Computed values

LAK on r2SCAN geometries run on amorphous InGaZnO4 of low density (5.24 g/cm³), O atom (bonded to 3 In; 3.24 Å from the defect) at interstitial H (charge -1; as a hydroxyl; nearest metals Ga at 2.5 Å, Zn at 2.5 Å, In at 2.7 Å, Zn at 3.0 Å and In at 3.1 Å) (remark: such values missed their lab check; a learned potential made the glass; it may ionize in a larger cell; metals trap two of the electrons, and in HSE06 such forms are almost never as stable as charge +1; includes a lasting rearrangement of the glass) finished: electric quadrupole coupling constant C_Q of the O-17 nucleus = 5.23 MHz